Computed values

| Compound | Case | Functional | Remark | Dy dopant segregation energy referenced to the mid-film position, negative for favorable segregation [eV per Dy] |
|---|---|---|---|---|
| unsupported 6-cation-layer (001) slab cleaved from ferroelectric o-ZrO2 (Pca21) | polar axis along c, 1×2 supercell (53 Å²) with 2 OH⁻ adsorbed on the positive surface and 2 H⁺ on the negative surface, 2 Dy substituting for Zr and 1 oxygen vacancy, dopants in the outermost cation layer of the positive polar surface | r2SCAN on r2SCAN+rVV10 geometries | the same calculation in r2SCAN+rVV10 missed its lab check; includes a lasting rearrangement of the host; the doped film is only metastable with the dopants in the middle; includes a rearrangement of a face with the dopants in the middle | -0.113 |